First-principles data

According to PET-MAD-S 1.6 (machine-learned potential), A15 V3Au in Pm-3n (+1.6% biaxial strain in the (110) plane) has a softest optical mode frequency at q = 0 (negative if unstable) of 72.01 cm^-1.
According to MACE-MPA-0 (machine-learned potential), ordered In0.75Ga0.25As0.25Sb0.75 in Pm, no. 6 has a softest optical mode frequency at q = 0 (negative if unstable) of 36.29 cm^-1.
At the HISS level, AuIrO2 in P6_3/mmc, no. 194 shows a softest optical mode frequency at q = 0 (negative if unstable) of 38.84 cm^-1.
According to r²SCAN, Na2NiO2 in P-3m1, no. 164 has a softest optical mode frequency at q = 0 (negative if unstable) of 41.55 cm^-1.
According to PET-OMAD-S (machine-learned potential), YTiGe in P4/nmm has a softest optical mode frequency at q = 0 (negative if unstable) of 99.83 cm^-1.
According to HSE, Ga2Al2N3P in P3m1, no. 156 (under 5 GPa pressure) has a softest optical mode frequency at q = 0 (negative if unstable) of 79.14 cm^-1.
According to GGA-PBEsol, NiWO4 in P2/c (-1.5% biaxial strain in the (100) plane) (remark: not the ground state) has a softest optical mode frequency at q = 0 (negative if unstable) of 101.0 cm^-1.
At the r²SCAN level, InAu2Bi in Pm, no. 6 (under 8 GPa pressure) shows a softest optical mode frequency at q = 0 (negative if unstable) of 26.26 cm^-1.